DFT results

a short-circuited IrO<sub>2</sub>(100)/Hf<sub>0.5</sub>Zr<sub>0.5</sub>O<sub>2</sub>(001)/IrO<sub>2</sub>(100) capacitor with a polar Pca2_1 film and O-terminated electrodes (4 cation planes thick, ordered alloy, rutile IrO2 strained to fit the film, abrupt single-domain model, polarization counted from cubic fluorite, polarity named as it started, planes counted from the interface that the polarization points away from) was studied in r2SCAN+rVV10 (remark: not checked against measurements; the film distorted out of its phase), where its cation–anion polar displacement along the film normal in cation plane 2 equals -0.04 Å and its cation–anion polar displacement along the film normal in cation plane 3 equals 0.08 Å.

Within PBEsol ΔSCF on r2SCAN+rVV10 geometries, a C atom (in C9H24HfN3; bonded to 3 H and N; C-N 1.45 Å) of the adsorbed product of the step O-H* + Hf(NEtMe)4 → O-Hf(NEtMe)3* + HNEtMe on surface-hydroxylated bixbyite-structured In<sub>2</sub>O<sub>3</sub>(111) bearing 3.4 bridge-bonded OH per nm² (surface concentration Γ = 0.56 nm⁻²) (remark: not checked against measurements; the product may have lower forms) is found to have a C 1s binding energy shift vs. C bound to 3 H and N in gaseous TEMAH of -1.10 eV.

the isolated neutral Na–Pd diatomic system (lowest-energy electronic solution found) was studied in scalar-relativistic r2SCAN, where its E(next) − E(lowest) for the electron configurations found at R = 0.2 Å equals 0.73 eV, its E(next) − E(lowest) for the electron configurations found at R = 0.25 Å equals 0.69 eV, its E(next) − E(lowest) for the electron configurations found at R = 0.3 Å equals 0.57 eV, its E(next) − E(lowest) for the electron configurations found at R = 0.35 Å equals 0.40 eV, its E(next) − E(lowest) for the electron configurations found at R = 0.4 Å equals 0.20 eV and its E(next) − E(lowest) for the electron configurations found at R = 0.45 Å equals 0.77 eV.

A missing Al atom adjacent to a missing O atom (v<sub>Al</sub>–v<sub>O</sub>) in theta-aluminium oxide [C2/m] (charge +1, spin 1, on the Al site with 4 O at a mean 1.77 Å and the O site with 3 Al at a mean 1.83 Å, about C1 symmetry, nucleus: Al with 4 O at 1.76 to 1.79 Å, 6.04 Å from the atom with the most spin) was studied in DD-PBE0 on HSE06 geometries, where its ²⁷Al quadrupolar coupling constant equals -6.70 MHz and its integrated spin magnetization in the atom's Voronoi volume equals -0.004 electrons.

MnP-type palladium monosilicide was studied in r2SCAN + Boltzmann transport (remark: this method missed its lab check), where its ρ<sub>ph</sub> along the a axis at 373 K equals 15.8 uOhm cm, its phonon-limited electrical resistivity along b at 373 K equals 22.1 uOhm cm, its ρ<sub>c</sub>(373 K), phonon-limited equals 21.0 uOhm cm and its average electrical resistivity over crystal directions at 373 K, phonon scattering only equals 19.2 uOhm cm.

the gas-phase dissociation InH2Et → InHEt + H was studied in CCSD(T)//ωB97X-D3(BJ) (remark: not checked against measurements), where its energy required to break the bond at T = 0 K equals 3.01 eV.

Within PBE0-D3(BJ)/SMD//B3LYP-D4 with no outer waters and a literature proton hydration energy, the aqueous half-reaction [Sn(C2O4)(OH)2(H2O)2] + 2 e⁻ ⇌ [Sn(C2O4)(OH)2]²⁻ + 2 H2O (ligand, in any protonation state: oxalate) (remark: the same calculation in ωB97M-V/SMD missed its lab check; the method's mean absolute error on like measurements is 0.38 V) is found to have an E°_red (vs. SHE) of -0.13 V.

the reaction N(CH3)2* → CH3NCH2* + H* on Al-terminated RuAl(100) was studied in r2SCAN+rVV10//rev-vdW-DF2 (remark: not checked against measurements), where its energy of reaction with all species adsorbed separately equals 0.68 eV.